First-principles data

Calculations on NbSn3S8 (niobium tin sulfide) [C2/m] with rVV10 yield a formation energy of -0.63 eV per atom.